Computed values

DFT (PBEsol) gives Zn5SeTe4 [No. 160] an average electron effective mass of 0.10 m₀.